First-principles data

r²SCAN predicts that a random alloy of Ni3Ge0.75Ga0.25 (Pm-3m, no. 221) has a mixing energy of -1.3 meV/atom, an interaction parameter of -0.028 eV per shared site, a net spin moment of 0.10 μB/atom, a density of 9.33 g/cm³ and a volume above Vegard's law of 0.0 %.
r2SCAN+rVV10 gives a random alloy of AlP0.891Sb0.109 (F-43m, no. 216) a mixing energy of 23.8 meV/atom, an interaction parameter of 0.490 eV per shared site, a density of 2.65 g/cm³ and a volume above Vegard's law of -0.3 %.
r²SCAN predicts that a random alloy of Ca0.25Tm0.75Ni2Ge2 (I4/mmm) has a mixing energy of 3.6 meV/atom, an interaction parameter of 0.096 eV per shared site, a density of 8.44 g/cm³ and a volume above Vegard's law of -0.1 %.
r2SCAN+rVV10 predicts that a random alloy of Sr0.057Hg0.943Se (F-43m, no. 216) (remark: The cell didn't keep the structure that is given, since its atoms moved up to 1.9 Å from their sites, so its values are those of a distorted form) has a mixing energy of 2.6 meV/atom, an interaction parameter of 0.098 eV per shared site, a density of 7.91 g/cm³ and a volume above Vegard's law of -3.2 %.
r²SCAN gives a random alloy of Tc0.267Si0.733C (F-43m, no. 216) a mixing energy of 200.8 meV/atom, an interaction parameter of 2.054 eV per shared site, a net spin moment of 0.06 μB/atom, a density of 4.46 g/cm³ and a volume above Vegard's law of 1.1 %.
r²SCAN gives a random alloy of B0.033In0.967N (P6_3mc, no. 186) a mixing energy of 48.7 meV/atom, an interaction parameter of 3.022 eV per shared site, a density of 6.87 g/cm³ and a volume above Vegard's law of -0.1 %.
r²SCAN gives a random alloy of Zn2V0.5P1.5O7 (C2/m, no. 12) (remark: The cell didn't keep the structure that is given, since its atoms lie 0.31 Å (rms) from their sites, so its values are those of a distorted form) a mixing energy of -7.3 meV/atom, an interaction parameter of -0.215 eV per shared site, a density of 4.17 g/cm³ and a volume above Vegard's law of 2.8 %.
r²SCAN gives a random alloy of FePd0.75Pt0.25 (P4/mmm, no. 123) a mixing energy of -5.6 meV/atom, an interaction parameter of -0.059 eV per shared site, a net spin moment of 1.76 μB/atom, a density of 11.13 g/cm³ and a volume above Vegard's law of 0.1 %.